When ZnRh2In intermetallic in Fm-3m (using the LiRh2In cell parameters) is calculated with DFT-HSE06 (remark: doubtful), the Fermi-surface average of v_F is 8.712 10⁵ m/s.